Computed values

With HSE06 hybrid DFT, we obtain for gallium vanadate (No. 1) a calculated minimum direct band gap of 3.831 eV.